Simulation summary

[r2SCAN] interstitial H in amorphous InGaZnO4 (cooled at 270 K/ps), charge -1, as a hydroxyl whose O is bonded to Ga at 1.92 Å, Zn at 2.01 Å, In at 2.50 Å, with the next O 1.97 Å from H (remark: a learned potential made the glass; this method's wavenumbers just missed their lab check): harmonic O-H stretching frequency = 3612 cm^-1, length of the O–H bond = 0.971 angstrom, net charge on H by Bader partitioning = 0.59 e